## Cd4Ta2O9 (space group P-3c1, No. 165)
DFT-HSE06 results
calculated band gap: 3.88 eV